formula & symmetry & case & functional & fractional contribution of the wave-like channel to κ$_{ph}$ at room temperature from the BTE using a machine-learning potential (MLP) [%] & fraction of the scattering of heat-carrying phonons arising from four-phonon (4ph) processes at room temperature in a Boltzmann transport calculation with a machine learning interatomic potential (MLIP) [%] & thermal-conductivity-weighted median phonon mean free path at room temperature from the BTE with a machine-learning interatomic potential [nm] & a-axis lattice thermal conductivity at room temperature (BTE, machine-learned potential) [W/(m·K)] & BTE-calculated LTC along the b axis at room temperature using a machine-learning force field (MLFF) [W/(m·K)] & κ$_{L}$ along c at room temperature (MLIP-BTE) [W/(m·K)] \\
\hline
LaScSe$_{3}$ & Pnma & temperature: 300 & Boltzmann equation in PET-MAD, on a structure that the potential relaxed and DFT didn't & 9.00 & 9.2 & 19.6 & 2.47 & 2.12 & 1.94 \\
SrZn$_{2}$O$_{3}$ & Immm & temperature: 300 & Boltzmann equation in PET-MAD, on a structure that the potential relaxed and DFT didn't & 9.45 & 11.4 & 12.5 & 3.94 & 4.96 & 4.69 \\